BSi2As (space group I-42d) by LAK (remark: doubtful) → CBM effective mass 0.31 m_0